Crystal; Symmetry; Case; Theory; Remark; Result
monoclinic WNi4P16; C2/c, No. 15; (0 0 1) face, outermost layer P, subsurface P and NiP; r2SCAN; -; average surface stress (f_xx + f_yy)/2 (positive in tension) 1.7 N/m
monoclinic Sr2SnSbAs; P21/m, No. 11; (1 0 0) face, outermost layer SnSb, subsurface Sr; r²SCAN+rVV10; -; "outward displacement of the outermost Sn atoms relative to the slab centre 0.10 Å; outward displacement of the outermost Sb atoms relative to the slab centre -0.17 Å"
orthorhombic Na4AgF5; Immm, No. 71; vacancy on the F sublattice (VF), 4j position, fractional coordinates 0.5, 0, 0.11, at the defect's most favourable allowed chemical potentials; r²SCAN with HSE06 band edges; further charges may be stable; formation energy ΔE_f with the Fermi level at the center of the bandgap 2.60 eV
tetragonal Gd2NiO4; I4/mmm, No. 139; (1 0 1) face, outermost layer O, subsurface Gd, from the bulk band edges; HSE06; -; electron affinity χ 1.74 eV